DFT-r2SCAN run on NaBO2 in No. 167 finished: magnetic moment = 0.00 μB per atom